Simulation summary

Compound	Case	Theory	Remark	Reaction threshold energy from thermochemistry at 0 K [eV]
electron-induced heterolytic cleavage SnCl(NH₂)₃ → Sn(NH₂)₃⁺ + Cl⁻ in the gas phase	-	r²SCAN-D4//ωB97X-D3(BJ)	not checked against measurements; a structure keeps a stray imaginary mode	7.00
the gas-phase dissociative ionization e⁻ + GeH3(OH) → GeH3⁺ + OH + 2 e⁻	-	ωB97M-V//ωB97X-D3(BJ)	not checked against measurements	12.09
electron-induced heterolytic cleavage BH₂F → BH₂⁺ + F⁻ in the gas phase	-	CCSD(T)//ωB97X-D3(BJ)	not checked against measurements	12.14
electron-induced heterolytic cleavage MoF₂(NH₂) → MoF(NH₂)⁺ + F⁻ in the gas phase	-	ωB97M-V//ωB97X-D3(BJ)	not checked against measurements	9.88
gas-phase dissociative ionization e⁻ + GeCl2(OEt) → GeCl(OEt) + Cl⁺ + 2 e⁻	-	PBE0-D3(BJ)//ωB97X-D3(BJ)	not checked against measurements	14.93
gas-phase dissociative ionization e⁻ + AlEtCl2 → AlCl2 + C2H5⁺ + 2 e⁻	-	B2GP-PLYP-D3(BJ)//ωB97X-D3(BJ)	not checked against measurements	11.36
gas-phase EI fragmentation SiOBr₂ + e⁻ → [SiOBr]⁺ + Br + 2e⁻	-	r²SCAN-D4//ωB97X-D3(BJ)	not checked against measurements	12.68
gas-phase DEA channel GaCl₂(OH₂) + e⁻ → GaCl₂⁻ + H₂O	-	r²SCAN-D4//ωB97X-D3(BJ)	not checked against measurements	-2.31
reaction CuCl(OH₂)(g) + e⁻ → Cu(OH₂)(g) + Cl⁻(g)	-	B2GP-PLYP-D3(BJ)//ωB97X-D3(BJ)	not checked against measurements	1.20
fragmentation of a free SnBr molecule into Sn⁺ + Br⁻ by inelastic electron scattering	-	r²SCAN-D4//ωB97X-D3(BJ)	not checked against measurements	7.40
the gas-phase dissociative ionization e⁻ + CoCl2(NH3) → CoCl(NH3)⁺ + Cl + 2 e⁻	-	ωB97M-V//ωB97X-D3(BJ)	not checked against measurements	11.05
the gas-phase dissociative ionization e⁻ + RuCl(CO)4 → Ru(CO)4⁺ + Cl + 2 e⁻	-	PBE0-D3(BJ)//ωB97X-D3(BJ)	not checked against measurements	10.31
the gas-phase dissociative electron attachment e⁻ + Si(O)HBr → SiHBr + O⁻	-	ωB97M-V//ωB97X-D3(BJ)	not checked against measurements	4.44
the gas-phase dissociative electron attachment e⁻ + Cu(hfac)(vtms) → Cu(vtms)⁻ (as loosely held pieces) + hfac	hfac: hexafluoroacetylacetonato, vtms: vinyltrimethylsilane	r²SCAN-D4//ωB97X-D3(BJ)	not checked against measurements	4.54
the gas-phase dissociative ionization e⁻ + Me2SO → CH3S(O)CH2 + H⁺ + 2 e⁻	parent molecule: dimethyl sulfoxide	PBE0-D3(BJ)//ωB97X-D3(BJ)	not checked against measurements	17.79
gas-phase dissociative electron attachment e⁻ + disilazane → SiH3NH + SiH3⁻	-	B2GP-PLYP-D3(BJ)//ωB97X-D3(BJ)	not checked against measurements	3.39
gas-phase dissociative ionization e⁻ + Zr(NEt2) → Zr⁺ + NEt2 + 2 e⁻	-	r²SCAN-D4//ωB97X-D3(BJ)	not checked against measurements; a ground state's spin is unsure; an atom's spin-orbit lowering may be too small	9.72
electron-induced heterolytic cleavage MoO(NH₂) → Mo(NH₂)⁺ + O⁻ in the gas phase	-	CCSD(T)//ωB97X-D3(BJ)	not checked against measurements; some of this molecule's thresholds have a large triples correction	12.01
the gas-phase dissociative electron attachment e⁻ + Ge(OH)(acac) → Ge(OH) + acac⁻	acac: acetylacetonato	r²SCAN-D4//ωB97X-D3(BJ)	not checked against measurements	1.34
gas-phase dissociative electron attachment e⁻ + Sn(allyl)Cl3 → SnCl3⁻ + allyl	-	ωB97M-V//ωB97X-D3(BJ)	not checked against measurements	-1.86
the gas-phase dissociative electron attachment e⁻ + SiMe2(OH)2 → SiMe2(OH) + OH⁻	-	PBE0-D3(BJ)//ωB97X-D3(BJ)	not checked against measurements	3.92
gas-phase dissociative ionization e⁻ + Ni(CO)3(NMe3) → Ni(CO)3 + NMe3⁺ + 2 e⁻	-	ωB97M-V//ωB97X-D3(BJ)	not checked against measurements	8.41
gas-phase ion-pair formation e⁻ + Si(OH)(OtBu) → Si(OtBu)⁺ + OH⁻ + e⁻	-	ωB97M-V//ωB97X-D3(BJ)	not checked against measurements	9.34
the gas-phase dissociative ionization e⁻ + Te(OH)(OEt) → Te(OEt) + OH⁺ + 2 e⁻	-	ωB97M-V//ωB97X-D3(BJ)	not checked against measurements	15.80